Calculated properties

Within r²SCAN, Cd$_{3}$AsI$_{3}$ (Pm) is found to have an a-axis lattice constant of 7.461 Å, a cell parameter along the b axis of 4.561 Å and a c-axis length of 7.839 Å.
Within r²SCAN, the (10$\bar{1}$0) TiNi$_{2}$ surface (P6$_{3}$/mmc) (8.1-Å-thick slab) is found to have a workfunction of 4.16 eV.
the (010) VNiSi surface (Pnma) (3.5-Å-thick slab) was studied in r²SCAN, where its density of states within about 0.2 eV of the Fermi energy equals 0.781 states/eV per atom, its degree of spin polarisation around E$_{F}$ equals 38.62 % and its largest atomic spin magnetic moment equals 1.329 Bohr magnetons.
Within GGA-PBEsol, an iridium atom occupying a germanium lattice site (site 1 of 2) in Pt$_{2}$Ge (P31m) (1 in every 9 substituted) is found to have an a-axis lattice constant of 6.935 Å, a c-axis length of 3.305 Å, an average distance from the dopant site to its 9 nearest neighbors of 2.651 Å and a per-atom volume change ΔV/V$_{0}$ of 0.541 %.
Sr$_{2}$Ca$_{2}$In$_{2}$N (I4$_{1}$/amd) was studied in vdW-DF2 (remark: doubtful: it includes the strain energy of another functional's geometry), where its heat of formation equals -0.63 eV/atom.
Zr$_{3}$NbAl$_{12}$ (P4mm) was studied in r²SCAN, where its density of states within about 0.4 eV of the Fermi energy equals 0.276 states/eV per atom.
Within r²SCAN, the (110) PtGe$_{2}$ surface (Pnnm) (16.9-Å-thick slab) is found to have a specific surface energy of 0.99 J m⁻².
Within r²SCAN, the (110) surface of Ti2VFe (P4/mmm) (8.3 Å film) is found to have a specific surface energy of 2.30 J m⁻².
Within GGA-PBEsol, WCo3Al2 (P4/mmm) is found to have a bulk modulus B of 230 GPa.
LiNbO3-type ZnGeO3 (R3c) was studied in r2SCAN0, where its calculated width of the largest electronic gap close to E$_{F}$ equals 4.884 eV and its calculated gap between the highest occupied and lowest unoccupied levels equals 4.884 eV.
the (100) Pd$_{4}$Ag$_{3}$Ga surface (I4/mmm) (8.3-Å-thick slab) was studied in r²SCAN, where its density of states within about 0.2 eV of the Fermi energy equals 0.288 states/eV per atom.
the (10$\bar{1}$0) La$_{3}$IrNi$_{2}$Zn$_{3}$ surface (P$\bar{6}$2m) (18.5-Å-thick slab) was studied in r²SCAN, where its density of states within about 0.2 eV of the Fermi energy equals 0.659 states/eV per atom.
Zr substituting for Hf (site 2 of 2) in Hf4GaSnN2 (P-6m2) (1 in 16) was studied in r2SCAN+SOC (remark: doubtful: it includes the strain energy of another functional's geometry), where its substitution energy equals -0.15 eV.
A neutral vacant gallium site (site 5 of 8) in ordered GaTe$_{0.125}$Se$_{0.625}$S$_{0.25}$ (Pm) (32-site supercell, all Δμ = 0 relative to the elemental phases) was studied in r2SCAN+D3(BJ)-ATM (remark: doubtful: it includes the strain energy of another functional's geometry), where its E$_{form}$ equals 2.66 eV.
An antimony atom occupying a phosphorus lattice site (site 3 of 3) in In$_{5}$AlP$_{3}$As$_{3}$ (P1) (1 in every 6 substituted) was studied in PBEsol+D3(BJ), where its calculated gap between the highest occupied and lowest unoccupied levels equals 0.133 eV.
Within PET-MAD-S 1.6 (machine-learned potential), Sc3RuGa2Al3 (P-62m) is found to have a bulk modulus B of 92 GPa.